DFT results

Calculations on rhombohedral Sb2SSeTe in No. 160 ((0001) in-plane biaxial strain of +1.5%) with PBE+D3(BJ) yield an out-of-plane strain normal to (0001) of -1.592 %.